1. Th2HfSe6 [P-31m]: r²SCAN+rVV10 modulus of rigidity 15 GPa, Young's modulus 39 GPa
2. tetragonal Nb₆HgAl [P4/nmm, no. 129]: r2SCAN modulus of rigidity 35 GPa, Young's modulus 97 GPa
3. cubic LiCuNiMn₃O₈ [P2₁3, no. 198]: r²SCAN+U modulus of rigidity 70 GPa, Young's modulus 182 GPa
4. tetragonal IrTaO₄ [I4₁md, no. 109]: r2SCAN modulus of rigidity 87 GPa, Young's modulus 236 GPa
5. Y7In3O2 [Cmmm]: r2SCAN modulus of rigidity 47 GPa, Young's modulus 116 GPa
6. La3Bi5O8I4Cl4 [Pmm2]: r²SCAN+rVV10 modulus of rigidity 26 GPa, Young's modulus 66 GPa
7. rhombohedral Lu₃Au₃Sb₄ [R3m, no. 160]: r2SCAN modulus of rigidity 31 GPa, Young's modulus 79 GPa
8. orthorhombic Sr₂YCu₃O₇ [Pmmm, no. 47]: r2SCAN modulus of rigidity 62 GPa, Young's modulus 162 GPa
9. monoclinic Ba₃In₂As₄ [C2/c, no. 15]: r²SCAN+rVV10 modulus of rigidity 22 GPa, Young's modulus 55 GPa
10. tetragonal ScMn₂Co₂Ni₂SnSb₂ [I4̄m2, no. 119]: r2SCAN modulus of rigidity 70 GPa, Young's modulus 177 GPa
11. orthorhombic GaN [Pbca, no. 61]: r2SCAN modulus of rigidity 109 GPa, Young's modulus 276 GPa [experimental value: GaN (P63mc): shear modulus = 120 GPa (isotropic average); GaN (hexagonal, P63mc): Young's modulus = 305 GPa (Voigt average of measured single-crystal stiffnesses)]
12. Cu2W4O13 [Cc]: r2SCAN modulus of rigidity 33 GPa, Young's modulus 83 GPa
13. tetragonal Mo₂NiRu [I4/mmm, no. 139]: r2SCAN modulus of rigidity 127 GPa, Young's modulus 332 GPa
14. Ta5Ge2Si [I4/mcm]: r2SCAN modulus of rigidity 111 GPa, Young's modulus 284 GPa
15. monoclinic Li₃Hf₉Ni₃Pd₅PtAl₃Sn₆ [Cm, no. 8]: r2SCAN modulus of rigidity 73 GPa, Young's modulus 186 GPa
16. monoclinic Zn₇Ge(SH)₁₂F₄ [C2, no. 5]: r2SCAN modulus of rigidity 7 GPa, Young's modulus 18 GPa